Task: estimate the EAM (force field) result for Ag$_{3}$Cu$_{3}$Pt [Cmcm].
Answer: volume per atom 14.3 Å3/atom

Q: What does r2SCAN give for the neutral Nb vacancy (V$_\text{Nb}$) (site 1 of 2) in ordered Ta$_{0.5}$Nb$_{2.5}$Ir [P$\bar{4}$m2] (periodic cell with 32 atoms)?
A: The near-Fermi-level density of states (DOS, window half-width ≈ 0.4 eV) is 0.676 states/eV per atom.

Task: estimate the HSE06 result for the (110) facet of zinc cyanamide (ZnCN$_{2}$) [I$\bar{4}$2d] (t$_{film}$ = 15.5 Å).
Answer: E$_{surf}$ 0.34 J m⁻²

Q: What does PBEsol give for TaAlN2 [P3m1] (remark: without LO-TO splitting)?
A: The ω$_{max}$(Γ) is 677 1/cm.

Task: estimate the r2SCAN-L result for the neutral Mg vacancy (V$_\text{Mg}$) (site 2 of 5) in Mg$_{13}$Co [C2/m] (28-site supercell, μ_Mg at the Mg-rich limit) (remark: doubtful: it includes the strain energy of another functional's geometry).
Answer: ΔE$_{f}$ 0.96 eV

Task: estimate the r2SCAN result for the (0001) surface of RhNi3 [P63/mmc] (8.2 Å film).
Answer: spin polarisation in the vicinity of the Fermi level -76.04 % and largest on-site spin moment 1.041 μ_B

Q: What does PBEsol0 give for Cd$_{6}$Se$_{5}$Te [Pm]?
A: The theoretical max. energy gap near E$_{F}$ is 1.722 eV and the theoretical E$_{LUMO}$ − E$_{HOMO}$ is 1.722 eV.

Q: What does AM05 give for Au substituting for Mg in wolframite-type MgWO4 [P2/c] (1 in 4) (remark: doubtful: the moment doesn't fit the electron count, so bands are partly filled on this k-mesh)?
A: The net spin magnetic moment per cell is 0.600 μ_B and the largest on-site spin moment is 0.281 μ_B.

Q: What does MS-PBEl give for the (001) surface of FeAl [Imma] (16.3 Å film) (remark: doubtful: it includes the strain energy of another functional's geometry)?
A: The E$_{surf}$ is 1.65 J m⁻².

Q: What does LDA give for As substituting for N in Ti4SnSiN2 [P-6m2] (1 in 8)?
A: The near-Fermi-level density of states (DOS, window half-width ≈ 0.4 eV) is 0.620 states/eV per atom.

Q: What does HSE06 give for the (100) surface of Co3Pt [I4/mmm] (3.6 Å film) (remark: doubtful: the cells may be in different spin or electronic states, so their differences needn't come from the stated change)?
A: The near-Fermi-level density of states (DOS, window half-width ≈ 0.2 eV) is 0.201 states/eV per atom, the spin polarisation in the vicinity of the Fermi level is -5.17 % and the largest on-site spin moment is 2.281 μ_B.

Q: What does r2SCAN give for the neutral Pt vacancy (V$_\text{Pt}$) in Sc$_{2}$Pt$_{2}$In [P4/mbm] (periodic cell with 30 atoms)?
A: The near-Fermi-level density of states (DOS, window half-width ≈ 0.4 eV) is 0.621 states/eV per atom.